{"formula": "BeAl3ZrO3(BO3)3", "sg": "R32", "xc": "HSE06", "calculated energy gap [eV]": 4.00}
{"formula": "TlHS", "sg": "P21/m", "xc": "a calculation of effective masses (r2SCAN on HSE06's structure, without spin-orbit coupling)", "hole effective mass in the lightest direction [m0]": 0.38, "mh* along the heaviest direction [m0]": 1.14, "vertical energy spacing from the valence band edge to the next band below [eV]": 0.28, "minimum energy separation to the next conduction band for states near the CBM [eV]": 0.35, "smallest energy separation to the next band among states near the valence band maximum [eV]": 0.08}
{"formula": "Sb2AsS2", "sg": "C2/m", "xc": "HSE06", "calculated energy gap [eV]": 0.64}
{"formula": "Pt2Cd2TlIn", "sg": "P-4m2", "xc": "PBE", "net magnetization [Bohr magnetons per atom]": 0.00}
{"formula": "B2 RuAl", "sg": "Pm-3m", "case": "species: O2", "xc": "r2SCAN", "energy released on O2 uptake [eV per molecule]": 9.13, "first-step gravimetric O2 capacity [%]": 18.7}
{"formula": "Zr2N2Se", "sg": "P-3m1", "xc": "HSE06+D3", "remark": "without LO-TO splitting", "highest Γ-point phonon frequency [cm⁻¹]": 602}
{"formula": "pyrochlore silver antimonate", "xc": "r2SCAN", "theoretical density [g cm⁻³]": 6.78, "signed distance to the hull of all other phases (positive above) [meV atom⁻¹]": -54, "cohesive energy per atom [eV atom⁻¹]": 3.94}
{"formula": "BaHAt", "sg": "P-6m2", "xc": "r2SCAN+rVV10", "formation energy [eV atom⁻¹]": -1.28}